DFT results

Compound & Space group & Case & Method & Remark & Result \\
\hline
SiC & P63mc & Na migration by the interstitial mechanism, 4H, charge +1 & HSE06 hybrid DFT & - & 2D migration barrier in the (0 0 1) plane 2.91 eV \\
Ca2Sb2S5 & P21/c & interstitial Sb, in the growth that favours it most & r2SCAN+rVV10 with HSE06 band edges & further charges may be stable & midgap formation energy 1.93 eV \\
Fe$_{5}$O$_{8}$ & No. 12 & (100) facet, Fe-terminated, with 2 O beneath & r2SCAN meta-GGA & - & perpendicular relaxation of the outermost iron atoms away from the slab's central plane -0.45 Å \\
Ruddlesden-Popper Ba$_{2}$ZrO$_{4}$ & No. 139 & point defect La$_\text{Ba}$ & HSE06 hybrid DFT & further charges may be stable & (+1/0) defect level above the top of the valence band 4.60 eV; (+1/0) defect level below the bottom of the conduction band 0.00 eV \\